Simulation summary

## trigonal As8NbPd (space group P-31c)
r2SCAN+rVV10 results
atomic volume: 19.1 A^3/atom

## monoclinic Ca2NiSi2 (space group C2/m)
DFT-r2SCAN results
atomic volume: 20.1 A^3/atom

## tetragonal GeHgLi2Te4 (space group I-42m)
r2SCAN+rVV10 results
atomic volume: 30.5 A^3/atom

## monoclinic N16ScZr11 (space group Pm)
DFT-r2SCAN results
enthalpy of formation: -1.76 eV/atom

## Ti19N20 (space group Cmmm)
DFT-r2SCAN results
enthalpy of formation: -1.86 eV/atom

## triclinic O12Sc5Tl3(-311) surface (space group P1)
DFT-r2SCAN results
surface formation energy: 0.92 J/m²

## triclinic Ca3CdMgO5 (space group P1)
HSE06 with spin-orbit coupling where it matters, over all directions results
average electron effective mass: 0.39 m_0

## monoclinic Ag16Be8Ge7O32Te (space group C2)
DFT-HSE06 results
theoretical fundamental gap including spin–orbit effects: 1.80 eV
D_calc: 6.41 g cm⁻³
decomposition energy (negative if stable): 57 meV/atom

## tetragonal AcCuSb2(101) surface (space group P4/nmm)
r2SCAN+rVV10 results
surface formation energy: 0.85 J/m²

## TaVHgC (space group P-3m1), (0001) surface
DFT-r2SCAN results
surface formation energy: 0.71 J/m²

## AlB2-type Al2Th(11-22) surface
DFT-r2SCAN results
surface formation energy: 1.44 J/m²

## orthorhombic In3SbSe3(211) surface (space group Pnma)
r2SCAN+rVV10 results
remark: may be polar
surface formation energy: 0.58 J/m²